Computed values

With DFT (r2SCAN), we obtain for V_Ge[0] in a sheet of GeSb₂Te₄ (28-atom cell) (remark: doubtful) a total magnetization of the cell of 0.211 μB and a highest spin moment of any atom of 0.020 μB.